Calculated properties

Formula  Symmetry  Case  Theory  Remark  Integrated p spin density inside the atomic PAW sphere [electrons]
boron nitride  F-43m, no. 216  Si_B–V_N pair, charge -1, spin 1/2, about C1 symmetry, nucleus: N with 3 B at 1.54 to 1.56 Å and 1 Si at 1.89 Å, 4.03 Å from the atom with the most spin  HSE  -  0.027
α-aluminium oxide  -  Pd_Al, charge 0, spin 1/2, about C1 symmetry, nucleus: O with 4 Al at 1.83 to 2.01 Å, 4.24 Å from the atom with the most spin  HSE  -  0.005
monoclinic HfO2  P21/c  In on Hf's site next to Lu on Hf's site, charge -1, spin 1/2, about C1 symmetry, nucleus: O with 2 Hf at 2.01 to 2.03 Å and 1 Lu at 2.25 Å, 2.79 Å from the atom with the most spin  HSE  this charge is never the stable one  0.020
wurtzite AlN  P63mc  Ru on Al's site, charge -1, spin 1, about C3v symmetry, nucleus: N with 3 Al at 1.82 to 1.85 Å and 1 Ru at 2.12 Å, 2.12 Å from the atom with the most spin, mean of 3 alike  HSE  the ground state is unsure  0.047
α-quartz silicon dioxide  P3_221, no. 154  B_Si–Zr_Si pair, charge 0, spin 1/2, about C1 symmetry, nucleus: O with 1 B at 1.49 Å and 1 Si at 1.64 Å, 2.09 Å from the atom with the most spin  HSE  -  0.325
monoclinic zirconium oxide  P2_1/c, no. 14  Se_O, charge +3, spin 1/2, on the O site with 3 Zr at a mean 2.09 Å, about C1 symmetry, nucleus: O with 4 Zr at 2.12 to 2.31 Å, 2.94 Å from the atom with the most spin  HSE  this charge is never the stable one  0.019
ordered Hf0.5Zr0.5O2  Pc, no. 7  La_Hf–H_i pair, polar orthorhombic phase, Hf and Zr in alternate (001) planes, charge +1, spin 1/2, about C1 symmetry, nucleus: O with 1 O at 2.07 Å, 1 Hf at 2.09 Å, 1 Zr at 2.11 Å and 1 La at 2.31 Å, with the most spin  HSE  a lower, rearranged state exists  0.451
wurtzite zinc(II) oxide  -  Cu_Zn–Mg_Zn pair, charge +1, spin 1, about C1 symmetry, nucleus: O with 1 Cu at 1.90 Å and 3 Zn at 2.04 to 2.05 Å, 1.9 Å from the atom with the most spin  HSE  -  0.236
C-type yttrium(III) oxide  -  Ge_Y–Hf_Y pair, charge -1, spin 1/2, on the Y site with 6 O at a mean 2.28 Å and the Y site with 6 O at a mean 2.28 Å, about C1 symmetry, nucleus: O with 3 Y at 2.18 to 2.24 Å, 2.95 Å from the atom with the most spin  HSE  -  0.012